{"formula": "AlN(0001) at an F coverage of 3/4 relative to the outermost Al atoms", "case": "recoil ejection of AlF from the surface, 13.59 eV center-of-mass recoil of AlF along the outward normal, with its Al atom 1.67 Å below the highest atom and 3 Al-N bonds to the substrate, cell area 1.00 nm², T = 0 K, one trajectory", "xc": "r2SCAN molecular dynamics", "F_restoring on AlF at t = 99.92 fs [eV/Å]": 0.11, "F_restoring on AlF at t = 122.37 fs [eV/Å]": 0.12}
{"formula": "F/Al(110) at a coverage of 13.3 atoms/nm²", "case": "recoil ejection of AlF from the surface, collective kick of the AlF unit (shared ligands in) along the surface normal, outward, 1 Al–Al, 5 Al–F and 1 F–Al bonds to the surface, Al at −2.37 Å relative to the highest atom, 0.90 nm² cell, 0 K, one 12.36 eV trajectory", "xc": "r2SCAN molecular dynamics", "F_restoring on AlF at t = 7.68 fs [eV/Å]": 6.46, "F_restoring on AlF at t = 16.6 fs [eV/Å]": 6.08, "F_restoring on AlF at t = 27.33 fs [eV/Å]": 3.88, "F_restoring on AlF at t = 39.33 fs [eV/Å]": 2.68, "F_restoring on AlF at t = 55.7 fs [eV/Å]": 1.38, "F_restoring on AlF at t = 76.85 fs [eV/Å]": 1.05}